Simulation summary

NbV₂Ga₃ (space group No. 12) | r2SCAN | calculated density: 7.644 g/cm^3 | avg. NN distance r_NN: 2.646 Å | unit cell dimension a: 8.944 Å | unit cell dimension b: 3.823 Å | lattice parameter c: 5.534 Å | conventional unit-cell parameter β: 111.9 deg
Na₃La₂AcTe₆ (space group No. 12) | r2SCAN | calculated density: 5.195 g/cm^3 | avg. NN distance r_NN: 3.260 Å | unit cell dimension a: 8.121 Å | unit cell dimension b: 14.07 Å | lattice parameter c: 7.970 Å | conventional unit-cell parameter β: 109.9 deg